First-principles data

formula & symmetry & theory & result \\
\hline
Y2Cu2Te & P-6m2 & r²SCAN & density of states at the Fermi level with spin-orbit coupling 0.62 per eV per atom \\
SrHfTeO$_{6}$ & P$\bar{3}$1c & r²SCAN & ΔE$_{f}$ -2.56 eV per atom \\
C$_{24}$H$_{36}$N$_{2}$O$_{6}$ & P$\bar{1}$ & r²SCAN+rVV10 & average Bader charge of C 0.15 e; average Bader charge of H 0.18 e; average Bader charge of O -1.28 e; average Bader charge of N -1.19 e \\
V2Fe2Au & P4/mbm & r²SCAN & Curie temperature T$_{C}$ 1190 K; T$_{ord}$ (mean field) 1990 K; asymptotic Curie temperature -4020 K; magnon energy bandwidth 650 meV \\
Rb$_{3}$Ca(PO$_{4}$)$_{2}$ & C2/m & r²SCAN shifted to the HSE06 gap & n(589 nm) at 47° from c 1.01; index of refraction along b at a wavelength of 589 nm 1.60; principal refractive index at 589 nm (42° from a) 1.68 \\
CsPd$_{2}$Bi & Pmmn & r²SCAN+rVV10 & D(E$_{F}$) 0.56 per eV per atom \\
CaYCu & I4mm & r²SCAN & real part of the dielectric function at 633 nm -7.3; absorptive part ε$_{2}$ of the complex permittivity for 633 nm light 12 \\
UHg$_{3}$Ag$_{2}$S$_{6}$ & #12 & r²SCAN+rVV10 & computed band gap 0.43 eV \\
matlockite-type CaIF & P4/nmm & r²SCAN+rVV10 shifted to the HSE06 gap & static index of refraction (electronic only) 1.91; clamped-ion dielectric permittivity ε(∞) 3.64; refractive index at a wavelength of 589 nm 1.95; optical anisotropy Δn in the long-wavelength limit 0.090; refractive-index anisotropy at 589 nm 0.102; Abbe number 29 \\
ErP3O9 & Cc & r²SCAN shifted to the HSE06 gap & index of refraction along b at a wavelength of 589 nm 1.56; refractive index at 589 nm approximately along c* 1.56; principal refractive index at 589 nm (6° from a) 1.57 \\
Ba8Au2Ge & Cm & r²SCAN & mass per unit volume 4.90 g/cc \\
La$_{3}$CoRu & P2$_{1}$/m & r²SCAN & stiffness coefficient c$_{44}$ 20.3 GPa; stiffness coefficient c$_{55}$ 12.5 GPa; stiffness coefficient c$_{66}$ 14.3 GPa; stiffness coefficient c$_{15}$ -1.1 GPa; stiffness coefficient c$_{25}$ 3.9 GPa; stiffness coefficient c$_{35}$ -2.3 GPa \\
LaOsN$_{3}$ & P2$_{1}$/c & r²SCAN & average Bader charge of La 2.04 e; average Bader charge of Os 1.62 e; average Bader charge of N -1.22 e \\
Fr3H2Cl & P-3m1 & r²SCAN+rVV10 & in-plane (ab) hole effective mass 1.3 m0; hole mass parallel to the c-axis 4.7 m0 \\
CaScIO₆ & P-31c & r²SCAN & principal EFG component V$_{zz}$ at the Ca site -0.32 ×10²¹ V/m²; EFG asymmetry parameter η at the Ca site 0.00; magnitude of the Ca quadrupole coupling constant 0.311 MHz; highest ν$_{NQR}$(Ca) 0.067 MHz; principal EFG component V$_{zz}$ at the Sc site 3.46 ×10²¹ V/m²; EFG asymmetry parameter η at the Sc site 0.00 \\
Li$_{2}$MnIrO$_{6}$ & C2 & r²SCAN+U & separation of the two highest valence bands in the VBM spin channel 0.26 eV \\
Sc$_{2}$W$_{2}$C$_{3}$ & C2/m & r²SCAN & ε″ (interband, 3 eV) 12; ε″ (interband, 5 eV) 9.0 \\
Mg$_{4}$Au$_{2}$Zn & R$\bar{3}$m & r²SCAN & L* (CIELAB colour) 90; CIELAB red-green coordinate a* -4; CIELAB yellow-blue coordinate b* -4; metric chroma C*$_{ab}$ 6 \\
Sr3Ca & Pmmm & r²SCAN & stiffness coefficient c$_{44}$ 10.7 GPa; stiffness coefficient c$_{55}$ 3.6 GPa; stiffness coefficient c$_{66}$ 13.9 GPa \\
Zr$_{20}$Ge$_{13}$ & P2/m & r²SCAN & D(E$_{F}$) 0.46 per eV per atom \\
C$_{11}$H$_{15}$NO$_{3}$ & P$\bar{1}$ & r²SCAN+rVV10 & ΔE$_{f}$ -0.29 eV per atom \\
Tl$_{2}$SrTa$_{2}$O$_{7}$ & C2/m & r²SCAN+rVV10 & ΔE$_{f}$ -2.70 eV per atom \\
Ta$_{2}$Cu & I4/mmm & r²SCAN & computed SOC-corrected band gap 0.00 eV \\
C$_{4}$H$_{6}$PtS$_{6}$ & P2$_{1}$/c & r²SCAN+rVV10 shifted to the HSE06 gap & computed absorption edge offset above E$_{g}$ 0.05 eV; photon energy hν at the 10 per micron onset of direct absorption 2.86 eV; direct absorption coefficient at 589 nm 8.4 per μm; ideal solar cell efficiency for a 0.5 μm thick absorber with direct absorption only 23.1 % \\